r²SCAN+rVV10 gives Cu₂MgSiSe₂S₂ [Pmn2₁, No. 31] a calculated density of 4.18 g cm⁻³, a formation energy with respect to competing phases of 22 meV atom⁻¹ and a cohesive energy of 4.04 eV per atom.
r²SCAN+rVV10 gives Ag₄TeSe₅ [P1̄, No. 2] an enthalpy of formation of -0.03 eV per atom.
r2SCAN meta-GGA gives a (421̄) slab of monoclinic Gd₂MoO₆ a γ_surf of 0.83 J m-2.
HSE06 hybrid DFT predicts that Gd7Ni8TiO16 [P-1] has a volume per atom of 15.1 Å3/atom.
the study of doping limits (r²SCAN+rVV10, against HSE06's band edges) gives Cd4TeSe2S [I-42m] an E_C − E_F at the n-type doping limit of -0.75 eV and a p-type Fermi level limit above E_v of -0.08 eV.
r2SCAN meta-GGA gives the (001) surface of Ti3IrO [Cmcm] a γ_surf of 2.08 J m-2.
r²SCAN+rVV10 gives LaCu₂Al₄Si [Pmm2, No. 25] a shear modulus G of 61 GPa and a Young modulus of 152 GPa.
r2SCAN meta-GGA predicts that the point defect Nᵢ in PtSi₆₄ [R3̄m, No. 166] (remark: may include the filling of a band) has a binding energy (BE) of one additional N atom of 0.15 eV.